Calculated properties

At the rev-vdW-DF2 level, orthorhombic S (#23) shows a net spin moment of 0.00 μ_B/atom.
According to r²SCAN, Ni3O4 (Cmmm) has a net spin moment of 0.00 μ_B/atom.
At the r²SCAN+rVV10 level, monoclinic Bi₂YSbTe₆ (#12) shows a net spin moment of 0.00 μ_B/atom.
According to r²SCAN, monoclinic Hf₂Se₅ (#11) has a net spin moment of 0.00 μ_B/atom.
According to r²SCAN+rVV10, triclinic K₂NiC₂₅NPF₁₀ (#1) (remark: the magnetic order is undecided) has a net spin moment of 0.06 μ_B/atom.
According to PBEsol, rhombohedral Ir₃ZrRhBi₃O₁₄ (#166) has a net spin moment of 0.00 μ_B/atom.
At the r²SCAN level, MnRhAl (P4/mmm) shows a net spin moment of 0.00 μ_B/atom.
At the r²SCAN level, orthorhombic GaMoSi (#43) shows a net spin moment of 0.00 μ_B/atom.
According to r²SCAN, monoclinic V₉AgY₂S₁₈ (#12) (remark: the magnetic order is undecided) has a net spin moment of 0.40 μ_B/atom.
At the r²SCAN level, LaGa3O6 (Pbcn) shows a net spin moment of 0.00 μ_B/atom.
According to r²SCAN, orthorhombic BiYS₃ (#62) has a net spin moment of 0.00 μ_B/atom.
At the r²SCAN level, monoclinic Ge₂O₆Te (#8) shows a net spin moment of 0.00 μ_B/atom.
According to r²SCAN, RbK5Si6B18 (P3m1) has a net spin moment of 0.00 μ_B/atom.
According to r²SCAN, ScAgSn (F-43m) has a net spin moment of 0.00 μ_B/atom.
According to r²SCAN, hexagonal Zr₂B₂N (#187) has a net spin moment of 0.00 μ_B/atom.
According to r²SCAN, rhombohedral Ge₃MoN₄ (#166) has a net spin moment of 0.00 μ_B/atom.